Simulation summary

r²SCAN gives Mo substituting for Hf in Hf2S (P-3m1) (1 in 18) an electronic density of states near the Fermi level (within about 0.4 eV) of 0.404 states/eV per atom. r²SCAN gives SrAg$_4$Zn (P3m1) an electronic density of states near the Fermi level (within about 0.4 eV) of 0.381 states/eV per atom. DFT-LDA predicts that Zn substituting for Ga in AuCu2GaTe4 (I-42m) (1 in 4) has an electronic density of states near the Fermi level (within about 0.4 eV) of 0.558 states/eV per atom. r²SCAN predicts that RhIn5 (I4/mcm) has an electronic density of states near the Fermi level (within about 0.4 eV) of 0.392 states/eV per atom. MS2 predicts that Al substituting for Si in LaW2Si2C (P4/mmm) (1 in 8) has an electronic density of states near the Fermi level (within about 0.4 eV) of 0.442 states/eV per atom. BEEF-vdW gives a substitutional rhodium impurity at the niobium site ($\mathrm{Rh_{Nb}}$) in L12 NbRu$_3$ (Pm$\bar{3}$m) (1 out of 8) an electronic density of states near the Fermi level (within about 0.4 eV) of 1.074 states/eV per atom. r2SCAN+rVV10 gives FeNiB (Pmma) an electronic density of states near the Fermi level (within about 0.4 eV) of 0.633 states/eV per atom, a spin polarization P close to the Fermi level of -59.19 % and a largest atomic spin magnetic moment of 2.683 Bohr magnetons. HSE predicts that Sr$_2$Ag$_4$BiSb$_3$ (P$\bar{4}$m2) has an electronic density of states near the Fermi level (within about 0.4 eV) of 0.215 states/eV per atom. r²SCAN predicts that Lu$_3$TlC (Pm$\bar{3}$m) has an electronic density of states near the Fermi level (within about 0.4 eV) of 0.153 states/eV per atom. r²SCAN predicts that a substitutional hafnium impurity at the titanium site ($\mathrm{Hf_{Ti}}$) (8-fold site) in hexagonal pentatitanium trisilicide (1 out of 30) has an electronic density of states near the Fermi level (within about 0.4 eV) of 0.640 states/eV per atom. DFT-LDA gives Zr3TiO (Pm-3m) an electronic density of states near the Fermi level (within about 0.4 eV) of 0.938 states/eV per atom. OFR2 predicts that Rh2NiAl3 (P4/mmm) has an electronic density of states near the Fermi level (within about 0.4 eV) of 0.388 states/eV per atom.